PET-OMat-S (machine-learned potential) predicts that HfAgZn₂ (F4̄3m, #216) has a bulk modulus B_0 of 106 GPa. DFT-LDA gives WPd₂ (Immm, #71) a polycrystalline shear wave velocity of 2.893 km s⁻¹ and a Θ_D (elastic) of 396.9 K. rVV10 gives PbAtI (Cm, #8) a m_e* of 0.24 m₀. MACE-MPA-0 (machine-learned potential) gives Au₂In₃ (P3̄m1, #164) a c44 of 6.73 GPa, a Poisson's ratio (Voigt–Reuss–Hill average) of 0.427, an aggregate compressional wave velocity V_P of 2.311 km s⁻¹, a polycrystalline shear wave velocity of 0.825 km s⁻¹ and a Θ_D (elastic) of 96.74 K. PBEsol+DMFT gives vanadium diphosphide (VP₂) (C2/m, #12) (+1.6% uniaxial strain parallel to [001]) a maximum PM-phase persistent d-shell moment of 0.076 Bohr magnetons, a max. instantaneous d moment of 1.793 Bohr magnetons and a quasiparticle mass enhancement of 1.162. sX-LDA gives Ag₂CdSiSe₄ (Pmn2₁, #31) a theoretical band gap of 1.2 eV. LAK predicts that ZrAgAl (P-6m2) has a near-Fermi-level density of states (DOS, window half-width ≈ 0.2 eV) of 0.554 states/eV per atom and an average band velocity magnitude at E_F of 4.100 10⁵ m/s. r²SCAN+rVV10 predicts that Pt3TeS2Se3 (Cm) (-1% uniaxial strain along [010]) has a strain-induced change in total energy of 0.823 meV atom⁻¹ and an applied uniaxial stress (σ > 0 for tension) of -1.211 GPa. GGA-PBEsol predicts that Sc₃InS₆ (R3, #146) has a Θ_D (elastic) of 359.5 K. HSE gives ordered Ba₀.₅Ca₀.₅S (R3̄m, #166) a theoretical band gap of 3.1 eV. PET-OMat-S (machine-learned potential) gives MgNdPtGe2 (I-4m2) an average volume per atom of 20 Å³ per atom. vdW-DF-cx gives La₂Zn₃ (P3̄m1, #164) an average volume per atom of 23 Å³ per atom. AM05 predicts that Ca₃Cu₂ (Immm, #71) has a ΔH_f of 0.0 eV/atom. HSEsol predicts that Nb₂Au₃ (Immm, #71) has a near-Fermi-level density of states (DOS, window half-width ≈ 0.2 eV) of 0.551 states/eV per atom. HSE gives La₃Bi₆SbAs₂ (C2/m, #12) ((010) in-plane biaxial strain of -0.5%) a near-Fermi-level density of states (DOS, window half-width ≈ 0.4 eV) of 0.469 states/eV per atom, a strain-induced change in total energy of 0.547 meV atom⁻¹ and a mean in-plane stress σ_∥ (positive = tensile) of -0.607 GPa. r²SCAN gives ordered MgAs₀.₅P₃.₅ (P1, #1) ((001) in-plane biaxial strain of +2%) (remark: without LO-TO splitting) a highest-frequency Γ mode without LO–TO splitting of 473 1/cm. GGA-PBEsol predicts that GeBiF5 (C2/c) has a theoretical band gap of 2.9 eV. HSE06+BSE predicts that ordered Sr₀.₅Ca₀.₅I₂ (P2/m, #10) has a refractive index at 589 nm including excitonic effects of 2.123. GGA-PBEsol predicts that Sc₃SnTe₂ (Immm, #71) has an average volume per atom of 25 Å³ per atom. optB86b-vdW predicts that AuAgBi4 (P4/mmm) has a near-Fermi-level density of states (DOS, window half-width ≈ 0.2 eV) of 0.321 states/eV per atom. HSE predicts that RbCrTeS (Cm, #8) has a mean separation ⟨d⟩ between sulfur and its 3 closest neighbors of 2.502 angstrom and a mean separation ⟨d⟩ between tellurium and its 3 closest neighbors of 2.764 angstrom. r²SCAN gives ordered MgSe₀.₂₅Te₀.₇₅ (R3m, #160) a static k value of 7. r²SCAN predicts that TlGaF₆ (R3̄, #148) has a theoretical band gap of 3.6 eV. r²SCAN+D3(BJ) predicts that scandium iodide (ScI₃) (R3̄, #148) (+3% equibiaxial strain in (0001), other strain components zero) has a strain-induced change in total energy of 8.568 meV atom⁻¹ and a mean in-plane stress σ_∥ (positive = tensile) of 1.115 GPa. rVV10 predicts that Bi2S2Te (C2/m) (-0.75% uniaxial strain along [100]) (remark: doubtful: it relaxed to a cell whose proportions differ from the given one's by over 8%) has an average volume per atom of 30 Å³ per atom. r²SCAN predicts that base-centered orthorhombic (BCO) NiTi ((001) in-plane biaxial strain of -1%) has a wavenumber of the lowest-lying optical phonon at the Brillouin zone centre (negative if imaginary) of 157.9 1/cm. RPA@r²SCAN predicts that TaIrSi (F4̄3m, #216) has a ΔH_f of -0.7 eV/atom. WC gives Zr3Au (P4/mmm) (on the lattice of Nb3Au) an ab-plane ρ × λ of 6.782 10⁻¹⁶ Ω m² and a ρ_0λ along c of 9.550 10⁻¹⁶ Ω m². PET-MAD-S 1.6 (machine-learned potential) predicts that Sc3InY2N6 (Pmmm) has a ΔH_f of -1.7 eV/atom. HSE predicts that NbAg5 (P4/mmm) has a theoretical band gap of 0.0 eV. HSE predicts that La₂PtRhP₂ (P6̄m2, #187) (remark: doubtful: it includes the strain energy of another functional's geometry) has a ΔH_f of -1.5 eV/atom. MACE-MPA-0 (machine-learned potential) predicts that Ag₂CuPSe₄ (I4̄, #82) has an average volume per atom of 24 Å³ per atom.